Computed values

## FeTaTe3 in P21/m, sheet, 1 layer
BEEF-vdW results
average DOS within approximately ±0.2 eV of the Fermi level: 0.368 states/eV per atom
largest single-site spin moment (m_max): 2.114 μ_B

## Ta₇Mo in Im3̄m, #229, neutral Ta vacancy (VTa) (next to 2 Mo and 6 Ta), 32-atom host supercell, Ta-rich regime
DFT-r2SCAN results
formation enthalpy: 3.2 eV

## WRhPt in I4mm, #107, (110) slab, t_film = 11.7 Å
mTASK results
average DOS within approximately ±0.2 eV of the Fermi level: 0.774 states/eV per atom

## β-Cr2N in P-31m, (10-10) surface, 8.2 Å film
DFT-PBEsol results
specific surface energy: 2.9 J/m²

## Ti₃In₂, (101̄1)-oriented film, slab thickness ca. 8 Å, Miller indices {411} referred to the underlying cubic lattice
PBEsol+SOC results
E_vac − E_F: 4.2 eV

## CuMnSnSe₄ in Imma, #74, neutral antisite Sn on the Mn sublattice (SnMn), 28-atom supercell
PBEsol+DMFT results
maximum PM-phase persistent d-shell moment: 4.192 μ_B
max. d-shell μ_inst: 4.270 μ_B

## ScFe₄Ga in F4̄3m, #216, neutral Fe vacancy (VFe), 24-atom supercell, referenced to the pure elements
MACE-MPA-0 (machine-learned potential) results
formation enthalpy: 1.5 eV

## Zn3Se2Te in P3m1, As substituting for Se (site 1 of 4), 1 in 16
DFT-PBEsol results
computed widest band gap in the vicinity of the Fermi level: 0.705 eV
computed occupied-unoccupied gap: 0.000 eV

## Zn₅S₄Te in I4̄, #82, (100) slab, t_film = 8.7 Å
DFT-HSE06 results
valence band maximum below the vacuum level: 6.2 eV

## SrMgZn in P6̄m2, #187, Cd-for-Zn substitution (CdZn), sublattice concentration 1/12
DFT-r2SCAN results
substitutional energy: -0.3 eV

## Al₂In₂NPAs₂ in Pmm2, #25
DFT-PBEsol results
formation energy: -0.3 eV/atom

## Mg₆CdZnO₈ in C2/m, #12, N-for-O substitution (NO) (site 3 of 4), with 12.5% nitrogen
DFT-PBEsol results
remark: doubtful: the moment doesn't fit the electron count, so bands are partly filled on this k-mesh
computed widest band gap in the vicinity of the Fermi level: 1.538 eV
computed occupied-unoccupied gap: 0.000 eV

## Rb3KS2 in P-4m2, Bi substituting for S, 1 in 8
DFT-HSE06 results
computed occupied-unoccupied gap: 0.893 eV
net spin magnetisation per cell: 1 μ_B
largest single-site spin moment (m_max): 0.603 μ_B

## VPdTe₄, Fe-for-vanadium substitution (Fe_{V}) in a sheet, sublattice concentration 1/6
DFT-r2SCAN results
remark: doubtful
E_vac − E_F: 4.8 eV

## Sc2IrAl in P4/mmm, (110) surface, 7.0 Å film
r²SCAN+rVV10 results
E_vac − E_F: 4.1 eV

## CaAl₃Ge in P1, #1
DFT-r2SCAN results
average DOS within approximately ±0.4 eV of the Fermi level: 0.381 states/eV per atom

## CuHfP2 in P4/nmm, (101) surface, 9.9 Å film
DFT-PBEsol results
E_vac − E_F: 5.1 eV

## NiPtO₃ in R3̄, #148, (112̄0) slab, t_film = 10.3 Å
DFT-PBEsol results
remark: not the ground state; doubtful
specific surface energy: 1.5 J/m²

## ScAuGa in P6̄m2, #187, Hg-for-Ga substitution (HgGa), sublattice concentration 1/12
DFT-r2SCAN results
cell length a: 4.421 Å
unit-cell parameter c: 6.551 Å
average nearest-neighbor distance at the 10-coordinate dopant site: 2.939 Å
change in average atomic volume: 1.032 %

## Ni₃Sb in Pm3̄n, #223, Bi-for-Sb substitution (BiSb), sublattice concentration 1/8
r²SCAN-L results
remark: doubtful: it includes the strain energy of another functional's geometry
substitutional energy: 1.1 eV

## cubic perovskite strontium metasilicate, Na-for-Sr substitution (NaSr), sublattice concentration 1/8
vdW-DF-cx results
computed widest band gap in the vicinity of the Fermi level: 3.102 eV
computed occupied-unoccupied gap: 0.000 eV

## TaNb₄VC₃ in P3m1, #156, neutral interstitial Ta (Taᵢ), 36-atom supercell, referenced to the pure elements
TM results
remark: doubtful: it includes the strain energy of another functional's geometry
formation enthalpy: 7.4 eV

## MnFe₃CoPd₂Ni in C2/m, #12
DFT-PBEsol results
ρ: 9.410 g cm⁻³
average nearest-neighbor distance ⟨d_NN⟩: 2.566 Å
cell length a: 7.178 Å
b: 7.338 Å
unit-cell parameter c: 5.157 Å
lattice parameter β (conventional cell): 134.1 deg

## tetragonal zinc orthotitanate, Te-for-Zn substitution (TeZn) (6-fold site), sublattice concentration 1/8
r²SCANh results
computed widest band gap in the vicinity of the Fermi level: 1.000 eV
computed occupied-unoccupied gap: 0.839 eV
net spin magnetisation per cell: 2 μ_B
largest single-site spin moment (m_max): 0.727 μ_B
experiment: undoped Zn2TiO4 (cubic inverse spinel, Fd-3m): optical gap = 3.44 eV (direct Tauc plot, phase assigned within multiphase powder, diffuse reflectance Tauc plot)